First-principles data

Calculations on the O$_\text{i}$-Si$_\text{C}$ complex in 4H-SiC in P6$_{3}$mc (C_h site, net magnetic moment 1 μB when the charge is -1 and 0 μB when it is -2) with DD-r²SCAN (remark: one charge is never the lowest (negative U); such barriers missed their lab check, and real ones can be far lower) yield an E$_{b}$,n (classical, CC diagram, q = -1 before capture) of 0.03 eV, a Marcus barrier for electron capture in charge state -1 of 0.02 eV and a hole capture barrier from Marcus theory (initial charge state -2) of 0.96 eV.
Calculations on an ordered monolayer of the phosphonic acid C12H11O3P (R-PO(OH)2 → RPO3H* + H*, R = biphenyl-4-yl, H* on a surface anion) on bare GaN(10-10) (3.04 molecules per nm², 1 per cell) with rev-vdW-DF2 (remark: not checked against measurements; protons moved, so the layer isn't quite the equation's product) yield a per-molecule reaction energy ΔE$_{r}$ (from the uncoated surface and gaseous reactant, ΔE$_{r}$ < 0 favorable) of -5.70 eV and a SAM formation energy per area vs the unfunctionalized surface and gas-phase precursor (favorable when negative) of -17.3 eV/nm².
With HSE06, we obtain for Mn on Al's site in alpha-Al2O3 in R-3c (charge 0, spin 2, about C1 symmetry, nucleus: O with 3 Al at 1.83 to 1.96 Å and 1 Mn at 2.08 Å, 2.08 Å from the atom with the most spin) a smallest-magnitude principal value of the ¹⁷O hyperfine tensor of -7.99 MHz, a ¹⁷O principal hyperfine coupling constant (middle by magnitude) of -8.55 MHz, a principal component of A(¹⁷O) with the largest absolute value of -14.0 MHz and a core-polarization contribution to the ¹⁷O isotropic hyperfine coupling constant of 1.36 MHz.
Calculations on the reaction Si-H + CH3OH → Si-OCH3 + H2 of one molecule with one Si-H bond in hydrogenated amorphous silicon, with 10% H (modelled as H12Si108) (at one 1.5 Å bond picked as typical, with the attacked Si bonded to H at 1.50, Si at 2.38, Si at 2.39 and Si at 2.41 Å, and the leaving H to 1 Si) with transition-state theory on r²SCAN+rVV10 (remark: not checked against measurements; a learned potential made the glass; some cells of the glass have a lower form; may be several orders of magnitude too high; no tunnelling or back reaction) yield a log10 of the number of reactions per bond per second at 25 °C when equilibrated with the gas at 1 bar of -34.5.
Calculations on an In atom (with a share of the trapped electrons; neighbours O at 2.07, 2.12, 2.14 and 2.16 Å; nearest metal In at 3.02 Å; 1.91 Å from the defect) at an O vacancy (charge 0; the missing O was bonded to 2 In and 2 Zn; nearest metals In at 1.8 Å, In at 1.9 Å, Zn at 2.0 Å, Zn at 2.6 Å and Ga at 3.7 Å) in amorphous In-Ga-Zn oxide (In:Ga:Zn = 5:1:6) with HSE06 on r²SCAN geometries (remark: such values missed their lab check, which had only other elements; a learned potential made the glass) yield a nuclear quadrupole interaction constant C_Q(¹¹⁵In) of 93 MHz and a quadrupole asymmetry parameter η of 0.77.
Calculations on the reaction Co(tmeda)Cl2* → Co(CH3N(CH3)CH2CHN(CH3)CH3)Cl2* + H* on Si-terminated CoSi2(111) precovered with 8.1 Cl per nm² (1.49 nm² cell, tmeda: tetramethylethylenediamine) with harmonic transition-state theory on rev-vdW-DF2 (remark: this method missed its lab check on clean surfaces' barriers; the surface itself rearranges; the barrier may be far too high, as the path may not begin at the reactant's lowest pose; may be too fast, as any rise to the separated fragments isn't counted) yield a log10 of the forward rate constant in s⁻¹ at 200 °C of -10.8, a log10 of the forward rate constant in s⁻¹ at 300 °C of -6.7 and a log10 of the forward rate constant in s⁻¹ at 400 °C of -3.8.
With harmonic transition-state theory on rev-vdW-DF2, we obtain for the surface reaction MoO$_{2}$Br$_{2}$_ads → MoOBr$_{2}$_ads + O_ads on Mo(321) with 6.3 × 10¹⁴ cm⁻² of preadsorbed Br (periodic surface cell of 1.11 square nanometres) (remark: this method missed its lab check on clean surfaces' barriers; the layer rearranges into a higher form than its reference, and a lower one may exist; may be too fast, as any rise to the separated fragments isn't counted) a log10 of the forward rate constant in s⁻¹ at 200 °C of 7.2, a log10 of the forward rate constant in s⁻¹ at 300 °C of 8.1, a log10 of the forward rate constant in s⁻¹ at 400 °C of 8.8 and a log10(reaction probability per collision from the gas) at 300 °C, site blocking by the layer ignored of 0.0.
With HSE06 ΔSCF on r²SCAN+rVV10 geometries, we obtain for an O atom (in BHO; bonded to H and B; accepting an H bond from O, donating an H bond to O) of the adsorbed product of the step O-H* + O-B(OH)2* → (O)2B(OH)* + H2O (earlier: BCl3 binds at O-H and loses Cl as HCl, then H2O replaces the grafted group's Cl with OH, releasing HCl (twice)) on amorphous SiO$_{2}$ with 4.1 OH groups/nm² (θ = 0.69 nm⁻²) (remark: its lab check passed, but had no case like this; one small patch, and a learned potential made the glass; the surface is metastable, as it has a lower form; the product may have lower forms) a BE(O 1s) relative to E$_{vac}$ of the surface prior to adsorption (single-line experimental calibration) of 538.86 eV and a binding energy offset of the oxygen 1s photoemission peak from the substrate's own peak of 0.69 eV.
With HSE06, we obtain for the Sc$_\text{Hf}$-C$_\text{O}$ complex in m-HfO$_{2}$ (charge +2, spin 1/2, on the O site with 3 Hf at a mean 2.08 Å, about C1 symmetry, nucleus: Hf with 7 O at 2.07 to 2.21 Å, 2.9 Å from the atom with the most spin) an atomic spin population (Voronoi partitioning) of 0.010 electrons, a l = 1 component of the spin population in the atom's PAW sphere of 0.001 electrons and an integrated d spin density inside the atomic PAW sphere of 0.008 electrons.
Calculations on the point defect Cr$_\text{Al}$ in Al$_{3}$GaP$_{4}$ in P$\bar{4}$3m (chemically ordered alloy) with r²SCAN with HSE06 band edges (remark: less sure for a partly filled d or f shell; a charge may not be stable; this method missed its lab check) yield a (−2/−1) defect level above the top of the valence band of 2.28 eV and a (−2/−1) defect level below the bottom of the conduction band of 0.03 eV.
Calculations on a lattice Sb atom given an initial recoil energy in GaSb in F$\bar{4}$3m (single 15.7 eV recoil event in a 144-atom cell at 0 K, 4-fold Ga coordination, launched ~3° from [110] and 33° from the vector to a bonded neighbour, initial line of flight passing 0.2 Å from the Sb atom 4.3 Å ahead) with PBEsol on r²SCAN geometries (remark: not checked against measurements) yield an E$_{stored}$ (relaxed defect configuration) of 2.85 eV.
Calculations on O3 adsorbed on zinc-blende ZnS(110), with one H2S for each top Zn, a third of them split into SH and H (coverage 0.82 per nm², reacted: split into O2H (with H from the surface, on S) and SOH (with SH from the surface, on Zn), 1 O-O bond opened) with rev-vdW-DF2//r²SCAN+rVV10 (remark: not checked against measurements; other products may be lower) yield a reactive adsorption energy relative to the gas-phase molecule (negative = exothermic) of -3.21 eV.